At the PBEsol on HSE06 geometries level, Mo on Si's site in 4H-SiC in P63mc (4H polytype, charge -1, spin 3/2, on the quasi-cubic site of Si, about Cs symmetry, nucleus: Si with 4 C at 1.84 to 1.90 Å, 3.09 Å from the atom with the most spin, mean of 2 alike) (remark: the isotropic part lacks core polarization) shows an isotropic HFCC of ²⁹Si of -23.1 MHz and a ²⁹Si anisotropic hyperfine parameter b (with A∥ = a + 2b) of -0.82 MHz.
At the DD-PBE0 on HSE06 geometries level, Au on Si's site next to Sn on Si's site in diamond cubic Si in Fd-3m (charge 0, spin 1/2, about Cs symmetry, nucleus: Si with 3 Si at 2.32 to 2.37 Å and 1 Au at 2.40 Å, with the most spin, mean of 2 alike) (remark: the isotropic part lacks core polarization) shows an isotropic HFCC of ²⁹Si of -75.4 MHz and a ²⁹Si anisotropic hyperfine parameter b (with A∥ = a + 2b) of -21.4 MHz.
At the HSE06 level, the P-P pair (P_Si–P_Si) in sinoite (Si₂N₂O) (charge +1, spin 1/2, about C1 symmetry, nucleus: Si with 1 O at 1.61 Å and 3 N at 1.71 to 1.75 Å, 3.01 Å from the atom with the most spin) (remark: this charge is never the stable one; the isotropic part lacks core polarization) shows an isotropic HFCC of ²⁹Si of -16.5 MHz and a ²⁹Si anisotropic hyperfine parameter b (with A∥ = a + 2b) of -1.65 MHz.
According to HSE06, W at an interstitial site (Wᵢ) in zincblende Si₀.₅Ge₀.₅ in No. 216 (an ordered alloy, charge +1, spin 1/2, about C3v symmetry, nucleus: Si with 4 Ge at 2.39 to 2.40 Å, 4.62 Å from the atom with the most spin, mean of 3 alike) (remark: sensitive to the k-mesh; the isotropic part lacks core polarization) has an isotropic HFCC of ²⁹Si of -5.87 MHz and a ²⁹Si anisotropic hyperfine parameter b (with A∥ = a + 2b) of -0.35 MHz.
According to HSE06, the Ca-Si pair (Ca_Al–Si_Al) in alpha-Al₂O₃ (charge +1, spin 1/2, about C1 symmetry, nucleus: Si with 6 O at 1.80 to 1.84 Å, part of the defect, 5.28 Å from the atom with the most spin) (remark: the isotropic part lacks core polarization) has an isotropic HFCC of ²⁹Si of 0.21 MHz and a ²⁹Si anisotropic hyperfine parameter b (with A∥ = a + 2b) of -0.14 MHz.
At the PBEsol on HSE06 geometries level, O on As's site next to Si on Ga's site in zinc-blende GaAs in F-43m (charge -1, spin 1/2, about Cs symmetry, nucleus: Si with 1 O at 1.60 Å and 3 As at 2.37 to 2.50 Å, part of the defect, 3.8 Å from the atom with the most spin) (remark: this charge is never the stable one; not a gapped ground state in this method; rough, as it's sensitive to the k-mesh; the isotropic part lacks core polarization) shows an isotropic HFCC of ²⁹Si of -3.60 MHz and a ²⁹Si anisotropic hyperfine parameter b (with A∥ = a + 2b) of 0.14 MHz.
At the HSE06 level, Tc on the Si site (Tc_Si) in β-Si₃N₄ in No. 176 (charge +2, spin 1/2, about Cs symmetry, nucleus: Si with 4 N at 1.71 to 1.79 Å, 3.16 Å from the atom with the most spin) (remark: the isotropic part lacks core polarization) shows an isotropic HFCC of ²⁹Si of -8.61 MHz and a ²⁹Si anisotropic hyperfine parameter b (with A∥ = a + 2b) of -1.64 MHz.
At the r²SCAN on HSE06 geometries level, the Ge-Si pair (Ge_Y–Si_Y) in cubic Y₂O₃ in No. 206 (charge +1, spin 1/2, on the Y site with 6 O at a mean 2.28 Å and the Y site with 6 O at a mean 2.28 Å, about C1 symmetry, nucleus: Si with 4 O at 1.66 to 1.69 Å, part of the defect, 3.97 Å from the atom with the most spin) (remark: this charge is never the stable one; the isotropic part lacks core polarization) shows an isotropic HFCC of ²⁹Si of -0.94 MHz and a ²⁹Si anisotropic hyperfine parameter b (with A∥ = a + 2b) of 0.21 MHz.
At the r²SCAN on HSE06 geometries level, a vacancy of O in ZrSiO4 in I41/amd (charge +1, spin 1/2, about Cs symmetry, nucleus: Si with 3 O at 1.61 Å, with the most spin) (remark: this charge is never the stable one; the isotropic part lacks core polarization) shows an isotropic HFCC of ²⁹Si of -514 MHz and a ²⁹Si anisotropic hyperfine parameter b (with A∥ = a + 2b) of -40.5 MHz.
At the PBEsol on HSE06 geometries level, Mn on the Hf site (Mn_Hf) in HfSiO₄ in No. 141 (charge +2, spin 5/2, about Cs symmetry, nucleus: Si with 4 O at 1.60 to 1.66 Å, 2.64 Å from the atom with the most spin) (remark: the isotropic part lacks core polarization) shows an isotropic HFCC of ²⁹Si of -3.65 MHz and a ²⁹Si anisotropic hyperfine parameter b (with A∥ = a + 2b) of -0.66 MHz.
At the DD-PBE0 on HSE06 geometries level, Ir at an interstitial site (Irᵢ) in low quartz (SiO₂) (charge 0, spin 1/2, about C1 symmetry, nucleus: Si with 4 O at 1.61 to 1.63 Å, 2.67 Å from the atom with the most spin) (remark: the isotropic part lacks core polarization) shows an isotropic HFCC of ²⁹Si of -3.30 MHz and a ²⁹Si anisotropic hyperfine parameter b (with A∥ = a + 2b) of -0.63 MHz.